Calculated properties

| formula | space group | system | theory | result |
|---|---|---|---|---|
| Ag3CuMg4Sb4 | I-42m | - | r2SCAN meta-GGA | net magnetization 0.00 Bohr magnetons per atom |
| GaCu2Sr | R-3m | - | DFT (PBEsol) | calculated density 5.83 g/cm^3; E_compound − E_competing phases -23 meV/atom; D(EF) 0.47 per eV per atom |
| (001) Hf2N2Te surface | Immm | - | r2SCAN meta-GGA | surface energy 0.57 J/m² |
| Al4Ru8Ge3Si6 | C2/c | - | r2SCAN meta-GGA | bulk elastic modulus 196 GPa |
| KSbS2 | C2/c | - | r2SCAN+rVV10 | net magnetization 0.00 Bohr magnetons per atom |
| Ga2Co2GeO8 | C2/m | temperature: 300 | Boltzmann equation in the hybrid HSE06 | average lattice thermal conductivity at 300 K (HSE06) 28.8 W m-1 K-1; HSE06 Boltzmann-transport lattice thermal conductivity κl along the poorest-conducting direction at 300 K 16.54 W m-1 K-1; lattice thermal conductivity anisotropy ratio κ_max/κ_min at 300 K (BTE, HSE06) 2.90; average phonon linewidth as a percentage of frequency at 300 K from a BTE calculation at the HSE06 level 0.77 %; κC/(κP + κC) at 300 K (phonon BTE, HSE06) 0.85 % |
| Bi3LiS5 | P-1 | - | r2SCAN+rVV10 | calculated density 5.88 g/cm^3; E_compound − E_competing phases 32 meV/atom; atomization energy per atom 3.35 eV per atom |
| Ge5As4P25 | C2 | - | r2SCAN+rVV10 | calculated energy gap 0.40 eV |
| Cd3SeS2 | I4/mmm | - | r2SCAN+rVV10 | calculated density 6.36 g/cm^3; E_compound − E_competing phases 56 meV/atom; atomization energy per atom 2.85 eV per atom |
| Ta2SnIn2O6 | Cmcm | - | r2SCAN+rVV10 | smallest principal plasma frequency ħω_p 0.36 eV; second-highest principal plasma energy divided by the highest 0.93; fraction of incident solar radiation absorbed by a flat surface 38 %; light transmittance τv of a layer of thickness 10 nm under daylight illumination 71 %; plasmonic quality factor −ε1/ε2 at 633 nm 1.73; reflectance at 633 nm 62 % |
| WTaCsO6 | Ima2 | - | r2SCAN, of the electrons alone, at long wavelengths | refractive index anisotropy (Δn) 0.066; refractive index 2.132 |
| OsRe2V5ThLu7B32 | Pm | - | HSE06 hybrid DFT | atomic volume 9.9 A^3/atom |
| ZrMg4N4 | P-1 | - | HSE06 hybrid DFT | calculated smallest valence-to-conduction band separation at the same k-point 2.54 eV; calculated electronic band gap Eg with SOC included 2.41 eV |
| Si8C7 | C222 | - | r2SCAN meta-GGA | ΔHf -0.22 eV per atom |
| ScV2MoC3H | R3m | - | r2SCAN meta-GGA | net magnetization 0.00 Bohr magnetons per atom |
| molybdenum oxytrifluoride | Cm | - | r2SCAN+U+rVV10 | calculated density 4.52 g/cm^3; E_compound − E_competing phases 2 meV/atom |
| AcTiO3 | I4/mcm | - | r2SCAN meta-GGA | smallest principal plasma frequency ħω_p 1.01 eV; second-highest principal plasma energy divided by the highest 1; fraction of incident solar radiation absorbed by a flat surface 67 %; light transmittance τv of a layer of thickness 10 nm under daylight illumination 90 %; plasmonic quality factor −ε1/ε2 at 633 nm 0.00; reflectance at 633 nm 12 % |
| ZnCdGe2As4 | I-4 | - | AMSET without the carriers' screening of phonons (r2SCAN's bands fitted to HSE06's, with spin-orbit coupling) | AMSET carrier mobility at a p-type doping level of 10¹⁹ cm⁻³ and T = 600 K 103 cm² V⁻¹ s⁻¹ |
| AlNaSb4 | Pnma | - | HSE06 hybrid DFT | calculated smallest valence-to-conduction band separation at the same k-point 0.71 eV |
| HfSr2Se4 | Pbam | - | r2SCAN+rVV10 | ΔHf -1.99 eV per atom |
| CrTa4C4 | I4/m | - | r2SCAN meta-GGA | net magnetization 0.00 Bohr magnetons per atom |
| SnAuLa | F-43m | temperature: 300 | HSE06 hybrid DFT | maximum directional lattice thermal conductivity κ_lat at T = 300 K (BTE with HSE06 force constants) 3.06 W m-1 K-1; average isotopically pure lattice thermal conductivity at 300 K (BTE, HSE06) 3.08 W m-1 K-1; four-phonon contribution to the total scattering rate of heat-carrying phonons at 300 K (HSE06) 10 %; mean free path above which phonons carry half of the heat at 300 K (Boltzmann transport, HSE06) 78.1 nm; κL along a at 300 K (HSE06, BTE) 3.06 W m-1 K-1; lattice contribution to the thermal conductivity along b at 300 K (Boltzmann transport, HSE06 hybrid functional) 3.06 W m-1 K-1 |
| Ni3Sb | Pm-3m | - | r2SCAN meta-GGA | bulk elastic modulus 185 GPa |
| Nb3S4 | P63/m | - | r2SCAN meta-GGA | net transport spin polarization along the majority-spin direction 0.00 %; smallest principal value of the plasma frequency tensor 0.86 eV; highest Drude plasma frequency along any direction 2.73 eV; resistivity scaling figure of merit ρ0 × λ 40.7 10⁻¹⁶ Ω m²; best-axis ρλ product 18.1 10⁻¹⁶ Ω m²; resistivity times electron mean free path along the axis where the product is largest 108.6 10⁻¹⁶ Ω m² |